{"formula": "CaGeO3 wollastonite", "sg": "P-1", "xc": "r2SCANh", "magnetic moment [μB per atom]": 0.00}
{"formula": "Be₃CdTe₄", "sg": "No. 31", "xc": "HSE06 hybrid DFT", "magnetic moment [μB per atom]": 0.00}
{"formula": "Al₂CuAgS₄", "sg": "No. 121", "xc": "HSE06 hybrid DFT", "magnetic moment [μB per atom]": 0.00}
{"formula": "rock-salt SnSe", "sg": "Fm-3m", "xc": "r2SCAN+rVV10", "magnetic moment [μB per atom]": 0.00}